Calculations on the (0001) surface of V₂GaC MAX phase with r2SCAN (remark: on the V side of (0001), with the saddle 1.32 eV below the gas) yield a ΔE‡_diss from N₂(g) (r²SCAN) of 0.00 eV. Calculations on the (110) surface of Nb3 Tc1 (P4/mmm) with r2SCAN (remark: on (110), with the saddle 2.41 eV below the gas) yield a ΔE‡_diss from N₂(g) (r²SCAN) of 0.00 eV. With r2SCAN, we obtain for the (0001) surface of Co5Al6 (P-3m1) (remark: on (0001), next to Al and Co) a ΔE‡_diss from N₂(g) (r²SCAN) of 0.35 eV, an E_a(N₂* dissociation, r2SCAN) of 1.25 eV, a transition-state energy E_TS for dissociative adsorption of N₂ (r²SCAN) of 0.30 eV and a r2SCAN dissociative adsorption energy of N₂ (adjacent fragments) of -0.95 eV. Calculations on the (0001) surface of Y2Ge (P-62m) with r2SCAN (remark: on the Y3Ge side of (0001), with the saddle 1.86 eV below the gas) yield a ΔE‡_diss from N₂(g) (r²SCAN) of 0.00 eV. Calculations on the (001) surface of Ge3 Pt1 Tm4 (Pmm2) with r2SCAN (remark: on the first side of (001), next to Ge and Tm) yield a ΔE‡_diss from N₂(g) (r²SCAN) of 0.74 eV. With r2SCAN, we obtain for the (100) surface of C1 Ga1 Sc3 (Pm3̄m) (remark: on the Sc2C side of (100), with the saddle 1.76 eV below the gas) a ΔE‡_diss from N₂(g) (r²SCAN) of 0.00 eV. With r2SCAN, we obtain for the (0001) surface of Al2 Y2 Zn15 (R3̄m) (remark: on the YZn3 side of (0001), next to Y and Zn) a ΔE‡_diss from N₂(g) (r²SCAN) of 0.95 eV, an E_a(N₂* dissociation, r2SCAN) of 1.41 eV, a transition-state energy E_TS for dissociative adsorption of N₂ (r²SCAN) of 0.949 eV and a r2SCAN dissociative adsorption energy of N₂ (adjacent fragments) of -0.68 eV. Calculations on the (01-15) surface of eta-Hf3N2 (R-3m) with r2SCAN (remark: on (01−15), with the saddle 2.87 eV below the gas) yield a ΔE‡_diss from N₂(g) (r²SCAN) of 0.00 eV. Calculations on the (001) surface of Fe4Al3 (I4/mmm) with r2SCAN (remark: on (001), next to Al) yield a ΔE‡_diss from N₂(g) (r²SCAN) of 1.17 eV. With r2SCAN, we obtain for the (112̄0) surface of Co6 Fe1 Ga5 (P3̄m1) (remark: on (11−20), next to Co, Fe and Ga) a ΔE‡_diss from N₂(g) (r²SCAN) of 2.01 eV, an E_a(N₂* dissociation, r2SCAN) of 2.62 eV and a transition-state energy E_TS for dissociative adsorption of N₂ (r²SCAN) of 2.006 eV.